[r2SCAN meta-GGA] rhombohedral Sr₃La₅Al₄Hf₄O₂₄ [R3, No. 146]: crystallographic density D_x = 7.31 g/cc, decomposition energy (negative if stable) = 70 meV/atom, cohesive energy (E_coh) = 6.89 eV atom⁻¹
[r2SCAN meta-GGA] hexagonal ScTa₂AlB₄ [P6₃/mmc, No. 194]: crystallographic density D_x = 8.66 g/cc, decomposition energy (negative if stable) = 52 meV/atom, cohesive energy (E_coh) = 6.83 eV atom⁻¹, electronic DOS g(E_F) = 0.13 per eV per atom
[r²SCAN+rVV10] orthorhombic RbNaNi₂RhPtAl₂Si₂ [Pmm2, No. 25]: crystallographic density D_x = 5.76 g/cc, decomposition energy (negative if stable) = 155 meV/atom, cohesive energy (E_coh) = 4.58 eV atom⁻¹, electronic DOS g(E_F) = 0.45 per eV per atom
[r2SCAN meta-GGA] rhombohedral Sc₁₅Hf₇Al₁₃C₂₈ [R3, No. 146]: crystallographic density D_x = 5.59 g/cc, decomposition energy (negative if stable) = 38 meV/atom, cohesive energy (E_coh) = 6.46 eV atom⁻¹, electronic DOS g(E_F) = 0.11 per eV per atom
[r2SCAN meta-GGA] rhombohedral Ca₂Rh₃Si [R-3m, No. 166]: crystallographic density D_x = 6.76 g/cc, decomposition energy (negative if stable) = -13 meV/atom, cohesive energy (E_coh) = 4.93 eV atom⁻¹, electronic DOS g(E_F) = 0.43 per eV per atom
[r2SCAN meta-GGA] hexagonal Pa₃C₂As [P6₃/mmc, No. 194]: crystallographic density D_x = 11.54 g/cc, decomposition energy (negative if stable) = 51 meV/atom, cohesive energy (E_coh) = 6.94 eV atom⁻¹, electronic DOS g(E_F) = 0.45 per eV per atom
[r2SCAN meta-GGA] tetragonal CoNi₄Cu₁₁ [P4/mmm, No. 123]: crystallographic density D_x = 9.25 g/cc, decomposition energy (negative if stable) = 15 meV/atom, cohesive energy (E_coh) = 4.12 eV atom⁻¹, electronic DOS g(E_F) = 0.60 per eV per atom
[r2SCAN meta-GGA] hexagonal ZnTa₃S₆ [P6₃22, No. 182]: crystallographic density D_x = 7.35 g/cc, decomposition energy (negative if stable) = 12 meV/atom, cohesive energy (E_coh) = 5.48 eV atom⁻¹, electronic DOS g(E_F) = 0.28 per eV per atom